Calculated properties

formula & case & method & remark & result \\
\hline
Mo/Si-terminated A15 Mo3Si(100) with 8.4 O atoms per nm², deposited at random and annealed & mean over 2 configurations, 95 Å² surface unit cell & r²SCAN & - & mean Mo-O bond length between added atoms and substrate 2.08 angstrom; mean Si-O bond length between added atoms and substrate 1.68 angstrom \\
bcc Mo(111) with a thin SiO$_2$ capping layer made by melt-quenching & 39×10¹⁸ atoms/m² layer, arithmetic mean of 2 samples, lateral supercell area 155 Å² & r²SCAN & a learned potential made the layer & mean Mo-O bond length between added atoms and substrate 2.17 angstrom; mean Mo-Si bond length between added atoms and substrate 2.74 angstrom \\